Simulation summary

Within DFT-HSE06, a Mn atom occupying a Ti lattice site in rutile titanium(IV) oxide (charge 0, spin 3/2, about D2h symmetry, nucleus: Mn with 6 O at 1.90 to 1.93 Å, part of the defect and with the most spin) (remark: transition-metal guests' couplings missed their lab check; the orbital term is left out, and may be large) is found to have an A_iso(⁵⁵Mn) of -128 MHz and a dipolar part T of the ⁵⁵Mn hyperfine interaction (A∥ = a_iso + 2T) of 3.05 MHz.